We ran r2SCAN+U+rVV10 on SrMnCl4 (I41/amd) and found that its nearest-neighbour Mn–Cl distance is 2.35 Å and its nearest-neighbour Sr–Cl distance is 2.92 Å.
We ran r2SCAN on Zr2TiAg2 (Cmmm, No. 65) and found that its energy width ΔE of the hyperbolic window is 0.00 eV and its average interband ε₂ between 800 and 2500 nm is 41.